DFT results

Q: What does PBEsol give for Ta5Al3 [No. 140] (remark: doubtful: the average over energy may be far from the value at the Fermi level itself, and can even change the other way)?
A: The electronic density of states near the Fermi level (within about 0.4 eV) is 0.673 states/eV per atom.

Task: estimate the r2SCAN+rVV10 result for NbW5Mo2 [No. 139].
Answer: electronic density of states near the Fermi level (within about 0.4 eV) 0.416 states/eV per atom

Q: What does r2SCAN+rVV10 give for Sn2As2Te5 [No. 156] (P3m1 ordered phase, 36% dissimilar pairs)?
A: The electronic density of states near the Fermi level (within about 0.4 eV) is 0.178 states/eV per atom and the ΔE relative to the P-3m1 ordered structure (29% unlike pairs) is -5.329 meV per atom.

Task: estimate the PBEsol result for ScPd2Ni [No. 123] (ferromagnetic (100) planes stacked antiferromagnetically).
Answer: electronic density of states near the Fermi level (within about 0.4 eV) 0.951 states/eV per atom, largest local magnetic moment (spin contribution) 0.000 Bohr magnetons and E − E(FM start) 0.37 meV per Ni atom